DFT results

At the HSE06+D3 level, Ge2 H4 O2 S1 Se1 (Pc, No. 7) (pressure: 1 GPa) shows an electron band mass of 0.66 m_e.
At the WC level, a free-standing 2D crystal of Cd2 S1 Se1 (remark: doubtful: it includes the strain energy of another functional's geometry) shows a ΔE_f of -0.37 eV/atom.
At the r2SCAN level, Cr1 O12 W3 (Cm, No. 8) ((001)-plane biaxial strain: +2%) shows an average volume per atom of 13.9 Å3/atom.
At the TASK level, TiO2 (Ama2) (on the lattice of GeO2) shows a theoretical E_g of 4.92 eV. In experiments on unstrained TiO2 (anatase, I41/amd), the band gap is 3.2 eV (bulk).
At the r2SCAN level, C2 Ge1 Mn6 Si1 (I-42m, No. 121) ((001)-plane biaxial strain: +1%) shows an average volume per atom of 11.7 Å3/atom.
At the PBEsol level, HgMoO4 (P2/c) shows a directionally averaged hole effective mass (harmonic mean) of 0.977 m_e.
According to PET-OMat-S (machine-learned potential), Ni3 Se4 V1 (P-42m, No. 111) ((001)-plane biaxial strain: +2%) has an average volume per atom of 20.1 Å3/atom.
At the PBEsol level, Hf1 Pd6 Ti1 (P4/mmm, No. 123) shows a ΔE_f of -0.78 eV/atom.